Simulation summary

When δ-AuSn (sheared by +4.5% between the [0001] and [11-20] axes) is calculated with DFT-PBEsol, the mean density of states in a window of roughly ±0.2 eV centred on E_F is 0.329 states/eV per atom, the Fermi-surface average of v_F is 11.15 10⁵ m/s, the strain energy is 3.872 meV per atom and the τ_shear is 1.280 GPa. We ran rev-vdW-DF2 on Pt3TeSe5 (P31m) (+1.5% uniaxial deformation along [11-20]) and found that its mean density of states in a window of roughly ±0.2 eV centred on E_F is 0.295 states/eV per atom, its strain energy is 1.639 meV per atom and its uniaxial stress σ (positive in tension) is 1.690 GPa. When Li2Si (R-3m) is calculated with LDA (VWN), the mean density of states in a window of roughly ±0.2 eV centred on E_F is 0.183 states/eV per atom. We ran DFT (r2SCAN) on PtAu (R-3m) ((0001) in-plane biaxial strain of -1.6%) and found that its mean density of states in a window of roughly ±0.2 eV centred on E_F is 0.459 states/eV per atom and its Fermi-surface average of v_F is 7.811 10⁵ m/s. We ran PW91 on CoCuGe2 (Pmn21) ((100) in-plane biaxial strain of -1%) and found that its mean density of states in a window of roughly ±0.2 eV centred on E_F is 0.384 states/eV per atom. We ran r2SCAN+rVV10 on ZrVSe2Te2 (Pm) and found that its mean density of states in a window of roughly ±0.2 eV centred on E_F is 0.364 states/eV per atom, its spin polarization ratio near the Fermi energy is 57.80 % and its maximum atom-resolved spin moment is 1.684 μB. When Cr3Fe3Sn2 (P-6m2) (+2% uniaxial deformation along [0001]) is calculated with vdW-DF-cx, the mean density of states in a window of roughly ±0.2 eV centred on E_F is 0.709 states/eV per atom, the spin polarization ratio near the Fermi energy is 15.38 % and the maximum atom-resolved spin moment is 2.200 μB. When CsCl-type TiCo is calculated with DFT-PBEsol, the mean density of states in a window of roughly ±0.2 eV centred on E_F is 1.088 states/eV per atom, the Fermi-surface average of v_F is 3.279 10⁵ m/s and the maximum atom-resolved spin moment is 0.724 μB. When TaVCN (Pmm2) is calculated with rVV10, the mean density of states in a window of roughly ±0.2 eV centred on E_F is 0.675 states/eV per atom, the spin polarization ratio near the Fermi energy is -4.13 % and the maximum atom-resolved spin moment is 0.069 μB. When NaIrSi3 (I4mm) is calculated with DFT-PBEsol, the mean density of states in a window of roughly ±0.2 eV centred on E_F is 0.359 states/eV per atom, the ħω_p (directional average) is 5.310 eV, the in-plane Drude plasma frequency is 5.845 eV, the Drude plasma frequency for light polarized along c is 4.035 eV, the ρ_0λ averaged over transport directions is 12.51 10⁻¹⁶ Ω m² and the (ρλ)_ab is 10.38 10⁻¹⁶ Ω m². When HfZrTiN3 (P3m1) ((0001) in-plane biaxial strain of +3%) is calculated with DFT-PBE (remark: doubtful: the k-mesh, or the interpolation on it, may be too coarse), the mean density of states in a window of roughly ±0.2 eV centred on E_F is 0.356 states/eV per atom. When SrBaRhO4 (I4mm) (-2.4% biaxial strain in the (001) plane) is calculated with DFT-PBE (remark: doubtful), the mean density of states in a window of roughly ±0.2 eV centred on E_F is 0.462 states/eV per atom, the spin polarization ratio near the Fermi energy is -27.77 % and the maximum atom-resolved spin moment is 0.472 μB. When HfVNbN3 (Imm2) (at 16 GPa) is calculated with MS2, the mean density of states in a window of roughly ±0.2 eV centred on E_F is 0.450 states/eV per atom. When NdIr3B2 (P6/mmm) is calculated with DFT-PBEsol, the mean density of states in a window of roughly ±0.2 eV centred on E_F is 1.336 states/eV per atom, the spin polarization ratio near the Fermi energy is 87.72 % and the maximum atom-resolved spin moment is 3.099 μB. When Ca3SiGe5 (R3) is calculated with PBE+D3(BJ), the mean density of states in a window of roughly ±0.2 eV centred on E_F is 0.127 states/eV per atom. When B2 TiRu (Pm-3m) is calculated with DFT (r2SCAN), the mean density of states in a window of roughly ±0.2 eV centred on E_F is 0.237 states/eV per atom, the Fermi-surface average of v_F is 6.662 10⁵ m/s, the ħω_p (directional average) is 4.658 eV and the ρ_0λ averaged over transport directions is 16.88 10⁻¹⁶ Ω m². When Mo2Cr (P-3m1) is calculated with WC+SOC, the mean density of states in a window of roughly ±0.2 eV centred on E_F is 0.997 states/eV per atom. When T′-La2PdO4 (I4/mmm) is calculated with DFT-PBEsol, the mean density of states in a window of roughly ±0.2 eV centred on E_F is 0.274 states/eV per atom. When WOS (Cmmm) (+2% uniaxial strain along [100]) is calculated with LAK, the mean density of states in a window of roughly ±0.2 eV centred on E_F is 0.310 states/eV per atom. We ran WC on Pb2SnRuO6 (P4/mmm) (remark: doubtful) and found that its mean density of states in a window of roughly ±0.2 eV centred on E_F is 0.356 states/eV per atom and its maximum atom-resolved spin moment is 0.782 μB. When NbMoS4 (P-6m2) is calculated with DFT (LDA), the mean density of states in a window of roughly ±0.2 eV centred on E_F is 0.435 states/eV per atom. We ran DFT-PBEsol on Co6PdNi (Pm) and found that its mean density of states in a window of roughly ±0.2 eV centred on E_F is 1.114 states/eV per atom, its spin polarization ratio near the Fermi energy is -74.00 % and its maximum atom-resolved spin moment is 1.690 μB. We ran TPSS on Pd2Au3Ag (C2/m) and found that its mean density of states in a window of roughly ±0.2 eV centred on E_F is 0.343 states/eV per atom. We ran WC on Co2AgCu2 (C2/m) and found that its mean density of states in a window of roughly ±0.2 eV centred on E_F is 0.945 states/eV per atom, its spin polarization ratio near the Fermi energy is -66.30 % and its maximum atom-resolved spin moment is 1.649 μB.